Calculated properties

| Crystal | Space group | Theory | Remark | Excess enthalpy over a mechanical mixture of Cm Cu2CdGeSTe3 and Cm Ag2CdGeSTe3 [meV per atom] |
|---|---|---|---|---|
| Cd2AgCu3Ge2S2Te6 | P1 | WC | doubtful: it includes the strain energy of another functional's geometry | 2.598 |